Simulation summary

monoclinic Ni7Ge8 in No. 10
functional: r²SCAN
interband ε2 (3 eV): 12
interband ε2 (5 eV): 13

orthorhombic BiNiAs in No. 31
functional: r²SCAN
electrons per atom (filled shells, As 4s): 1.8
band centre from the Fermi level (filled shells, As 4s): -11.06 eV
electrons per atom (filled shells, As 4p): 3.6
band centre from the Fermi level (filled shells, As 4p): -3.41 eV

ScAuAl2 in Cmcm
functional: r²SCAN
reflectance (450 nm): 53 %
reflectance (550 nm): 54 %
reflectance (633 nm): 53 %
reflectance (650 nm): 54 %

triclinic TcBaTl2I8 in No. 2
functional: r2SCAN+rVV10
band centre from the valence band top (filled shells, Tc 4d): -3.02 eV
electrons per atom (filled shells, I 5p): 5.3
band centre from the valence band top (filled shells, I 5p): -1.90 eV